rev-vdW-DF2 run on gaseous Cu2(iPr-amd)2, from the crystal, s.g. C2/c, 4 f.u./primitive cell finished: lowest normal-mode frequency (harmonic) = 3 1/cm
rev-vdW-DF2 run on gaseous Ti(C4H10Se)2Cl4 (C4H10Se has SMILES CC[Se]CC), from the crystal, s.g. P21/c, 4 f.u./primitive cell finished: lowest normal-mode frequency (harmonic) = 12 1/cm
rev-vdW-DF2 run on gaseous AlC8H22N3, the monomer of Al2(NHtBu)2(NMe2)4, from the crystal, s.g. P21/c, 2 f.u./primitive cell finished: lowest normal-mode frequency (harmonic) = 39 1/cm